First-principles data

crystal; symmetry; system; theory; result
beta-silver tetraiodocadmate; I4̄2m; -; r2SCAN+D4; "lowest optical-branch frequency at the BZ center (negative for an imaginary mode) 30.82 cm^-1; mean clamped-ion dielectric constant 4.423; long-wavelength refractive index n∞ averaged over polarisation directions 2.103; linear birefringence (e-ray index minus o-ray index) 0.010"
Al2S2Se; Cc; -; r²SCAN; "lowest optical-branch frequency at the BZ center (negative for an imaginary mode) 76.50 cm^-1; mean clamped-ion dielectric constant 4.693; long-wavelength refractive index n∞ averaged over polarisation directions 2.166"
monoclinic Lu₃AgO₆; P2/m; -; r²SCAN; lowest optical-branch frequency at the BZ center (negative for an imaginary mode) -160.1 cm^-1
BaAgSn; Imm2; -; PBEsol; lowest optical-branch frequency at the BZ center (negative for an imaginary mode) 50.41 cm^-1
Pt2CuIn; Pmmm; -; PBEsol; "lowest optical-branch frequency at the BZ center (negative for an imaginary mode) 83.02 cm^-1; dimensionless electron–phonon coupling λel-ph 0.137; electron mean free path at 300 K 31.11 nm"
SrPd2Al3; P6/mmm; on the lattice of SrCu2Al3; SevenNet-l3i5 (machine-learned potential); lowest optical-branch frequency at the BZ center (negative for an imaginary mode) 86.77 cm^-1
tetragonal Hf₄WCr; P4/mmm; -; r²SCAN; lowest optical-branch frequency at the BZ center (negative for an imaginary mode) 48.83 cm^-1
monoclinic ScSb₃SeTe₅; Pm; -; PET-OMat-S+D3(BJ) (machine-learned potential); lowest optical-branch frequency at the BZ center (negative for an imaginary mode) 43.21 cm^-1